Simulation summary

Crystal; Case; Theory; Remark; ETS(covered) − ETS(clean), both relative to the gas phase [eV]
reaction Ir(CH2CHCHCH2)(Cp)* → Ir(CH2CHCCH2)(Cp)* + H* on Ir(211) precovered with 7.7 O per nm²; 1.82 nm² cell; RPBE//rev-vdW-DF2; "the barrier may be too high, as the path starts above the reactants' lowest state; the clean surface was searched harder than the layer; it binds differently on the clean surface"; 3.51
the reaction Rh(acac)(cod)* → Rh(CH3C(O)CHC(CH2)O)(cod)* + H* on Rh(211) precovered with 1.1 acac per nm²; 1.78 nm² cell, acac: acetylacetonate, cod: 1,5-cyclooctadiene; r2SCAN+rVV10//rev-vdW-DF2; "the same calculation in rev-vdW-DF2 missed its lab check on clean surfaces' barriers; the clean surface was searched harder than the layer; the slab's lower magnetic state isn't used"; 0.04